Calculated properties

formula; system; theory; remark; transition-state energy relative to the adsorbed reactant [eV]
reaction Ru(acac)2(CO)* → Ru(acac)2* + CO* on Ru(10-15); acac: acetylacetonate; rev-vdW-DF2; this method missed its lab check; 0.01
reaction Mo((CH3)3CN)2* → Mo(CH3C(CH2)(CH3)N)((CH3)3CN)* + H* on Mo(321); -; r2SCAN+rVV10//rev-vdW-DF2; the same calculation in rev-vdW-DF2 missed its lab check; 0.53